DFT-PBEsol gives PtTa in Pmma a formation enthalpy of -0.65 eV/atom.

DFT (LDA) predicts that Ag5Mg3 in P-4m2 has a formation enthalpy of -0.22 eV/atom.

DFT (r2SCAN) gives BaHf2O6Sr in P4/mmm a formation enthalpy of -3.63 eV/atom.

r2SCAN+rVV10 predicts that BeGa2Se4 in I-42m has a formation enthalpy of -0.77 eV/atom.

r2SCAN+rVV10 predicts that CuKS3Zr in Cmcm has a formation enthalpy of -1.50 eV/atom.

DFT (r2SCAN) predicts that Cu5Nb4O4Rb7Te12 in P42/mcm has a formation enthalpy of -1.06 eV/atom.

r2SCAN+U+rVV10 predicts that In2O7W2 in P21/c has a formation enthalpy of -1.85 eV/atom.

r2SCAN+rVV10 gives C3Ga2Hg2Nb6 in P-3m1 a formation enthalpy of -0.52 eV/atom.